Q: What does harmonic transition-state theory on RPBE//rev-vdW-DF2 give for the reaction cyclo[CH(SiI3)CHCHCHCH]* → cyclo[CH(SiI2)CHCHCHCH]* + I* on Si-terminated TiSi(210) (axes b < c < a) (remark: the saddle is mainly another motion than the bond's breaking)?
A: The log10 k_f(200 °C) in s⁻¹ is 9.8, the log10 k_f(300 °C) in s⁻¹ is 10.1, the log10 k_f(400 °C) in s⁻¹ is 10.3, the log₁₀(k_−1/s⁻¹), reverse step, per site with θ = 1 for each reacting adsorbate, T = 300 °C is 5.1 and the log10 of the reactive uptake coefficient per gas-surface collision at T = 300 °C is -5.7.